{"formula": "amorphous phase of InGaZnO4 (270 K/ps quench)", "case": "O atom (of a hydroxyl; neighbours Zn at 1.97 Å (which has 4 O), Zn at 2.06 Å (4 O), Ga at 2.10 Å (5 O); H at 0.984 Å; 0.98 Å from the defect) at interstitial H (charge +1; as a hydroxyl; nearest metals Zn at 2.3 Å, Zn at 2.5 Å, Ga at 2.7 Å, Ga at 3.0 Å and In at 3.0 Å)", "xc": "LAK with a full core hole on r2SCAN geometries", "remark": "such values missed their lab check; a learned potential made the glass", "E_onset(with defect) − E_onset(without defect) for the same atom's O K-edge absorption [eV]": 2.33, "change in oxygen K-edge X-ray absorption centroid energy from that of the same atom without the defect [eV]": 0.37}
{"formula": "amorphous Ga-Zn oxide (Ga:Zn = 5:1)", "case": "hydroxyl's O at interstitial H (charge +1)", "xc": "LAK with a full core hole on r2SCAN geometries", "remark": "such values missed their lab check; a learned potential made the glass; some sites include a lasting rearrangement of the glass", "average defect-induced shift in the absorption onset of the O K edge, same atom with and without the defect, for the 24 absorbing sites bonded to 2 Ga [eV]": 1.94, "mean shift of the O K-edge absorption onset for the 3 sites coordinated by 2 Ga and 1 Zn, relative to the same atom in the defect-free structure [eV]": 1.48, "mean shift of the O K-edge absorption onset for the 4 sites coordinated by 1 Ga and 1 Zn, relative to the same atom in the defect-free structure [eV]": 1.70, "defect-induced shift of the O K-edge XANES centroid for the same atom (mean of 33 sites) [eV]": 1.00, "shift of the intensity-weighted mean energy of the oxygen K-edge absorption from the same atom's defect-free value, minimum over 33 sites [eV]": 0.37, "shift of the intensity-weighted mean energy of the oxygen K-edge absorption from the same atom's defect-free value, maximum over 33 sites [eV]": 1.83}